Simulation summary

* PbDy3C [Pm-3m]: DFT-r2SCAN ΔH_f -0.72 eV per atom
* MoTiH2S2 [Pmc2_1]: r2SCAN+rVV10 ΔH_f -0.66 eV per atom
* SnAl4BaTe8 [C2]: DFT-r2SCAN ΔH_f -0.76 eV per atom
* La4Nb4W5O27 [P4/mmm]: DFT-r2SCAN ΔH_f -2.86 eV per atom
* Sn4TeSe7 [R3m]: DFT-r2SCAN ΔH_f -0.37 eV per atom
* Co11Si28 [R-3m]: DFT-r2SCAN ΔH_f -0.32 eV per atom
* NiKH3 [Pm-3m]: DFT-r2SCAN ΔH_f -0.11 eV per atom
* Ti3Mg2O8 [P6_3mc]: r2SCANh ΔH_f -3.25 eV per atom
* Sc3TeSe [P2_1/m]: DFT-r2SCAN ΔH_f -1.21 eV per atom
* ruthenia [P4_2/mnm]: DFT-HSE06 ΔH_f -1.09 eV per atom [experimental value: formation enthalpy = -72.8 kcal/mol (298 K)]
* Zr4PtN3 [P6_3/mmc]: DFT-r2SCAN ΔH_f -1.63 eV per atom
* AlCu3 [I4/mmm]: DFT-r2SCAN ΔH_f -0.20 eV per atom [experimental value: AlCu3 (phase not stated): formation enthalpy = -16.8 kcal/mol, or -0.182 eV/atom (298 K)]
* K2Se5 [P212121]: r2SCAN+rVV10 ΔH_f -0.69 eV per atom
* SnIrMg2 [P4_2/mnm]: r2SCAN+rVV10 ΔH_f -0.35 eV per atom
* Sn2OsRu3TaY [Pmm2]: DFT-r2SCAN ΔH_f -0.39 eV per atom
* Ti3Ag2La2O10 [I4/mmm]: DFT-r2SCAN ΔH_f -2.93 eV per atom